Computed values

Crystal & Symmetry & Functional & Remark & ΔH$_f$ [eV/atom] \\
\hline
HfPd2Cu & P4/mmm & HSE & doubtful: it includes the strain energy of another functional's geometry & -0.58 \\